Q: What does HSE06 give for Mn1 Ti3 in Immm, orthorhombic (pressurized to 3 GPa)?
A: The density of electronic states g(E) within roughly 0.2 eV on either side of the Fermi level is 0.442 states/eV per atom and the average Fermi velocity is 4.311 10⁵ m/s.

Task: estimate the HSE06 result for Ta2 Ti1 W4 in R-3m, rhombohedral.
Answer: density of electronic states g(E) within roughly 0.2 eV on either side of the Fermi level 0.776 states/eV per atom

Task: estimate the r²SCAN+rVV10 result for Co3 Cu1 Ta2 in R-3m, rhombohedral ([0001], [1-100] shear strain component = +2.25%).
Answer: density of electronic states g(E) within roughly 0.2 eV on either side of the Fermi level 0.889 states/eV per atom, strain-induced change in total energy 2.180 meV atom⁻¹ and τ_shear 2.506 GPa

Q: What does TM give for Mo2Ru4AgAl in R-3m (-2.4% uniaxial strain along [0001])?
A: The density of electronic states g(E) within roughly 0.2 eV on either side of the Fermi level is 0.326 states/eV per atom, the strain-induced change in total energy is 9.214 meV atom⁻¹ and the axial stress under uniaxial loading (tensile positive) is -8.716 GPa.

Q: What does r2SCAN give for Al4 Ga1 N2 Sb3 in I-4m2, tetragonal?
A: The density of electronic states g(E) within roughly 0.2 eV on either side of the Fermi level is 0.354 states/eV per atom.

Q: What does AM05 give for AuGeBi in P3m1?
A: The density of electronic states g(E) within roughly 0.2 eV on either side of the Fermi level is 0.460 states/eV per atom and the average Fermi velocity is 10.62 10⁵ m/s.

Task: estimate the HSE06 result for Nb2V3Al in R-3m (+2.4% biaxial strain in the (11-20) plane, other dimensions held).
Answer: density of electronic states g(E) within roughly 0.2 eV on either side of the Fermi level 0.823 states/eV per atom, strain-induced change in total energy 21.11 meV atom⁻¹ and direction-averaged in-plane stress σ_ip (positive for tension) 8.877 GPa

Task: estimate the r2SCAN result for Ca2 Ga3 Y1 in P4/mmm, tetragonal.
Answer: density of electronic states g(E) within roughly 0.2 eV on either side of the Fermi level 0.403 states/eV per atom, direction-averaged ω_p 4.854 eV, in-plane Drude plasma frequency 5.227 eV, (ρλ)_avg over directions 16.37 10⁻¹⁶ Ω m², ab-plane ρ × λ 14.24 10⁻¹⁶ Ω m² and ρλ figure of merit for c-axis transport 23.34 10⁻¹⁶ Ω m²

Q: What does LDA give for Mo1 S3 Sn1 Te1 in P3m1, trigonal (remark: doubtful)?
A: The density of electronic states g(E) within roughly 0.2 eV on either side of the Fermi level is 0.331 states/eV per atom.

Q: What does LDA give for Al1 Ni2 in Cmc21, orthorhombic (pressurized to 2.5 GPa)?
A: The density of electronic states g(E) within roughly 0.2 eV on either side of the Fermi level is 0.705 states/eV per atom.

Q: What does mBEEF give for ScRhNiCu in F-43m (remark: doubtful: the average over energy may be far from the value at the Fermi level itself, and can even change the other way)?
A: The density of electronic states g(E) within roughly 0.2 eV on either side of the Fermi level is 0.583 states/eV per atom.

Q: What does r2SCAN give for Cu2 Ti1 in Cmcm, orthorhombic?
A: The density of electronic states g(E) within roughly 0.2 eV on either side of the Fermi level is 0.505 states/eV per atom.